Simulation summary

Formula & Symmetry & Functional & Shear modulus [GPa] & E-modulus [GPa] \\
\hline
Mg5 Rh3 Zr2 & P4/mmm & r2SCAN & 34 & 87 \\